Simulation summary

When tetragonal NbLa2AsO8 (I-4m2, #119) is calculated with AM05 (remark: doubtful), the hole effective mass mh* harmonically averaged over directions is 1.789 m₀.